Simulation summary

* Pt2CoMo (space group Pmm2), FM configuration: AM05 DOS near E_F (about ±0.4 eV) 1.016 states/eV per atom, spin polarisation in the vicinity of the Fermi level -22.76 %, largest atomic spin magnetic moment 1.618 μB
* Fe3U2Ge (space group P63/mmc): HSE06 hybrid DFT (remark: doubtful: a missing or small moment may come from starting with too little spin, or none) DOS near E_F (about ±0.4 eV) 0.694 states/eV per atom
* Mo3NbS7Se (space group P3m1): r2SCAN meta-GGA DOS near E_F (about ±0.4 eV) 0.201 states/eV per atom
* W3CrTa4N4 (space group I4mm), -1.5% (001) biaxial strain: HSE06 hybrid DFT DOS near E_F (about ±0.4 eV) 0.219 states/eV per atom, average in-plane normal stress (+ tensile, − compressive) -11.17 GPa
* Ga3Se3S (space group R-3m): HSE06 hybrid DFT DOS near E_F (about ±0.4 eV) 0.242 states/eV per atom
* Ti2HfN3 (space group P21/m): DFT-LDA DOS near E_F (about ±0.4 eV) 0.368 states/eV per atom
* Al7PN2Sb4 (space group R3m): DFT (PBEsol) DOS near E_F (about ±0.4 eV) 0.189 states/eV per atom
* Mn6Co7 (space group R-3m), at 4 GPa: DFT (PBEsol) (remark: doubtful: the cells may be in different spin or electronic states, so their differences needn't come from the stated change) DOS near E_F (about ±0.4 eV) 1.469 states/eV per atom, spin polarisation in the vicinity of the Fermi level -15.77 %, largest atomic spin magnetic moment 3.033 μB
* GdLa6Se8 (space group Fm-3m): r2SCAN meta-GGA DOS near E_F (about ±0.4 eV) 0.581 states/eV per atom, spin polarisation in the vicinity of the Fermi level -8.09 %, largest atomic spin magnetic moment 7.088 μB
* SrCaCoMoO6 (space group P4/n): r2SCAN meta-GGA DOS near E_F (about ±0.4 eV) 0.180 states/eV per atom, largest atomic spin magnetic moment 2.676 μB, total energy with respect to the I-4-ordered phase 1.080 meV atom⁻¹
* CdSb2 (space group Pa-3): DFT-LDA DOS near E_F (about ±0.4 eV) 0.612 states/eV per atom
* Al2AuPd (space group P-3m1): DFT (PBEsol) DOS near E_F (about ±0.4 eV) 0.417 states/eV per atom